Calculated properties

triclinic Mo4Cr [P-1] | r²SCAN | DOS near EF (about ±0.4 eV): 0.665 states/eV per atom
tetragonal Ta2Rh2In [I4/mmm] | HSE | DOS near EF (about ±0.4 eV): 0.418 states/eV per atom
tetragonal Zr8LiPdAg2 [I4/mmm] | GAM | DOS near EF (about ±0.4 eV): 0.732 states/eV per atom | E_mix (ref. Zr4PdAg and Zr4LiAg, both P4/mmm): 2.152 meV/atom
tetragonal Ce3Ni2O6 [I4/mmm] | r²SCAN | DOS near EF (about ±0.4 eV): 0.630 states/eV per atom | spin polarization near the Fermi level: 88.53 % | largest atomic spin magnetic moment: 0.834 μ_B
orthorhombic HfZrTi2Ta4Ge4 [Amm2] | LAK | DOS near EF (about ±0.4 eV): 0.474 states/eV per atom
orthorhombic CrIr2Zn [Cmmm] | GGA-PBEsol | DOS near EF (about ±0.4 eV): 0.725 states/eV per atom | highest zone-center phonon frequency of the computed cell: 293.8 1/cm
trigonal Ga2AlN2As [P3m1], pressure: 6 GPa | r²SCAN+SOC | DOS near EF (about ±0.4 eV): 0.106 states/eV per atom
Co2RhNi3Mg6 [Immm], +2% biaxial strain in the (001) plane | r²SCAN+SOC | DOS near EF (about ±0.4 eV): 0.671 states/eV per atom | elastic strain energy: 7.084 meV/atom | mean in-plane stress σ∥ (positive = tensile): 3.981 GPa
monoclinic AgAu2Cu2 [C2/m] | OFR2 | DOS near EF (about ±0.4 eV): 0.282 states/eV per atom
hexagonal TiGaB [P-6m2] | HSE | DOS near EF (about ±0.4 eV): 0.156 states/eV per atom
ZrCo4Cu [F-43m] | r²SCAN | DOS near EF (about ±0.4 eV): 0.915 states/eV per atom | spin polarization near the Fermi level: -56.57 % | largest atomic spin magnetic moment: 1.701 μ_B
monoclinic Y2Cu2Sn [P2/m] | HISS | DOS near EF (about ±0.4 eV): 0.524 states/eV per atom
Ag3Cd2BiO6 [C2/m] | AM05 | DOS near EF (about ±0.4 eV): 0.240 states/eV per atom
tetragonal LaSc2In2Ga [I4/mmm] | r²SCAN+SOC | DOS near EF (about ±0.4 eV): 0.625 states/eV per atom | E_mix (ref. LaSc2In3 and LaSc2Ga3, both P4/mmm): 23.91 meV/atom
Al2GaB6 [R-3m] | r²SCAN | DOS near EF (about ±0.4 eV): 0.121 states/eV per atom | highest zone-center phonon frequency of the computed cell: 958.2 1/cm | E_mix (ref. AlB2 and GaB2, both P6/mmm): 16.47 meV/atom
orthorhombic TaAu2Ga [Cmmm] | LDA | DOS near EF (about ±0.4 eV): 0.496 states/eV per atom